DFT results

r²SCAN gives N on O's site in amorphous In-Ga-Zn oxide (In:Ga:Zn = 3:1:2) (at an O site originally bonded to Zn at 1.93 Å, Zn at 1.94 Å, In at 2.05 Å, Fermi level at the conduction band minimum, against ½N2 and ½O2) (remark: a learned potential made the glass; not checked against measurements, and a related check on crystals missed; one site in one model) a ΔE_f (charge +1) of 5.27 eV and a ΔE_f (charge -1) of 4.41 eV.
rev-vdW-DF2 predicts that OH* on Al-terminated θ-CuAl2(001) with 13.7 O* per nm² already present (A = 1.46 nm²) (remark: this method missed its lab check on clean surfaces; the surface itself rearranges; the layer rearranges into a lower form than its reference; the layer has a lower arrangement that the search missed; may include a further rebuilding of the surface) has a formation energy (reference species: H2O(g), H2(g)) of -2.23 eV and a ΔE_ads relative to the clean surface (positive = weaker adsorption) of -0.74 eV.
rev-vdW-DF2 gives cyclo[CH(SiH)CHCHCHCH]* on Ni/Si-terminated NiSi(111) (remark: this method missed its lab check) a ΔE_form with SiH4, CH4 and H2 gases as the energy reference of 4.20 eV.
rev-vdW-DF2 gives CH2CNCH2 adsorbed on Si-terminated CoSi2(111) (remark: this method missed its lab check) a ΔE_form with CH4, NH3 and H2 gases as the energy reference of 4.07 eV.
DD-PBE0 gives N on O's site in amorphous In-Ga oxide (In:Ga = 1:2) (at an O site originally bonded to Ga at 1.78 Å, In at 2.05 Å, In at 2.12 Å, Fermi level at the conduction band minimum, against ½N2 and ½O2) (remark: a learned potential made the glass; not checked against measurements, and a related check on crystals missed; a single hole may be bound too weakly; one site in one model) a ΔE_f (charge 0) of 4.68 eV.
RPBE//rev-vdW-DF2 predicts that AlBrCl3 on Al/Sc-terminated Al3Sc(111) (remark: the same calculation in rev-vdW-DF2 missed its lab check) has a formation energy ΔE_f with respect to solid aluminum and gaseous HBr, HCl and H2 of -4.70 eV.
r²SCAN gives H interstitial defect in the vicinity of the monoclinic ZrO2(001)/a-SiO2 interface (6.3 Å into the amorphous SiO2 from interface 1, bonded to 1 O at charge +1, bonded to 1 Si at charge -1, Fermi level at the VBM of monoclinic ZrO2, against H2 molecules) (remark: one site in one model; its depth differs with its charge; not checked against measurements) a ΔE_f, charge state -1 of 4.80 eV.
r²SCAN predicts that N on O's site in amorphous In-Zn oxide (In:Zn = 1:2) (at an O site originally bonded to Zn at 1.93 Å, Zn at 2.07 Å, Zn at 2.07 Å, Zn at 2.15 Å, Zn at 2.16 Å, Fermi level at the conduction band minimum, against ½N2 and ½O2) (remark: a learned potential made the glass; not checked against measurements, and a related check on crystals missed; one site in one model) has a ΔE_f (charge +1) of 4.90 eV and a ΔE_f (charge -1) of 3.86 eV.
HSE06 (relaxed in HSE06) predicts that N on O's site in amorphous In-Ga oxide (In:Ga = 1:5) (at an O site originally bonded to Ga at 1.87 Å, Ga at 1.89 Å, In at 2.13 Å, Fermi level at the conduction band minimum, against ½N2 and ½O2) (remark: a learned potential made the glass; not checked against measurements, and a related check on crystals missed; one site in one model) has a ΔE_f (charge +1) of 5.59 eV, a ΔE_f (charge 0) of 4.57 eV and a ΔE_f (charge -1) of 3.30 eV.
r²SCAN gives N on O's site in amorphous In2O3 (mean over sites, Fermi level at the conduction band minimum, against ½N2 and ½O2) (remark: a learned potential made the glass; not checked against measurements, and a related check on crystals missed; a single hole may be bound too weakly) a ΔE_f (charge 0) of 4.69 eV.
optB88-vdW//rev-vdW-DF2 predicts that CCHCH2CHCCHCH2CO on the (111) surface of iridium (remark: the same calculation in rev-vdW-DF2 missed its lab check) has a ΔE_form with CH4, H2O and H2 gases as the energy reference of 6.84 eV.
DD-PBE0 gives the N dopant at the O site of amorphous Ga-Zn-O with cation ratio Ga:Zn = 1:1 (O site, d(O–Ga) = 1.84, 1.86 Å and d(O–Zn) = 1.94 Å in the pristine structure, E_F = E_CBM, chemical potentials from ½N2 and ½O2) (remark: a learned potential made the glass; not checked against measurements, and a related check on crystals missed; a single hole may be bound too weakly; one site in one model) a ΔE_f (charge 0) of 4.54 eV.
HSE gives oxygen vacancy (V_O) close to the interface between amorphous HfO2 and amorphous InGaZn4O7 (mixed Hf/Zn coordination (2 Hf, 1 Zn), 0.2 Å inside a-HfO2 from interface 1, E_F at the top of the a-InGaZn4O7 valence band, μ set by molecular O2) (remark: one site in one model; not checked against measurements) a ΔE_f, charge state 0 of 5.74 eV.
optB88-vdW//rev-vdW-DF2 predicts that CH3N(C)CH2CN(CH)CH3 adsorbed on Co(0001) (remark: the same calculation in rev-vdW-DF2 missed its lab check) has a ΔE_form with CH4, NH3 and H2 gases as the energy reference of 6.79 eV.
r²SCAN gives the N2 interstitial in amorphous In-Ga oxide with a cation ratio of In:Ga = 2:1 (vs. gas-phase N2, Fermi level set to the CB edge, site by a void, relaxed structure for q = 0: N2 molecule, zero metal coordination on each N) (remark: a learned potential made the glass; not checked against measurements; without dispersion; one site in one model) a ΔE_f (charge 0) of 1.51 eV.
optB88-vdW//rev-vdW-DF2 gives RuH2(PF3) adsorbed on Al-terminated RuAl(100) (remark: the same calculation in rev-vdW-DF2 missed its lab check) a formation energy ΔE_f with respect to solid ruthenium and gaseous HF, PH3 and H2 of -3.63 eV.